{"compound": "MgHgAsBr", "space_group": "R3m, no. 160", "method": "DFT-LDA", "cell volume per atom [Å³/atom]": 28.4}
{"compound": "PtCu₃Al₆", "space_group": "Pm, no. 6", "system": "+1% axial strain in the [001] direction", "method": "PET-MAD-S 1.6 (machine-learned potential)", "cell volume per atom [Å³/atom]": 15.1}
{"compound": "Sr₂HfSnO₆", "space_group": "P4/mmm, no. 123", "method": "PET-MAD-S 1.6 (machine-learned potential)", "cell volume per atom [Å³/atom]": 13.7}
{"compound": "Sr₄HgCdGe₂", "space_group": "R-3m, no. 166", "method": "GGA-PBE", "cell volume per atom [Å³/atom]": 31.3}